According to r2SCAN on HSE06 geometries, a pair made of substitutional As on the Si site and substitutional O on the C site in 4H-SiC (P6$_3$mc) (4H polytype, charge +2, spin 1/2, on the hexagonal site of C and the quasi-cubic site of Si, about Cs symmetry, nucleus: Si with 4 C at 1.87 to 1.89 Å, 2.98 Å from the atom with the most spin) has a net spin on the atom (in its Voronoi cell) of 0.022 electrons. At the DD-PBE0 on HSE06 geometries level, substitutional Mg on the Si site in beta-Si$_3$N$_4$ (P6$_3$/m) (charge 0, spin 1, about Cs symmetry, nucleus: Si with 4 N at 1.65 to 1.77 Å, 3.56 Å from the atom with the most spin, mean of 2 alike) shows a net spin on the atom (in its Voronoi cell) of 0.001 electrons.